Simulation summary

Compound & Case & Theory & Remark & XPS chemical shift of Zr 3d5/2 from the substrate component [eV] \\
\hline
hydroxylated (-111) face of monoclinic-phase ZrO2 bearing 4.5 bridging OH groups per square nanometer & surface Zr atom (bonded to 6 O, and to Cl of the adsorbate; 1.6 Å below the adsorbate-free surface's top heavy atom) beside reacted SOCl2 (split into OS (on O and Zr), HCl (with H from the slab, on Zr) and Cl (on Zr)), coverage = 0.75/nm2 & PBEsol ΔSCF on r2SCAN+rVV10 geometries & its lab check passed, but had no case like this; other products may be lower; less sure for a transition metal in a compound & -0.21 \\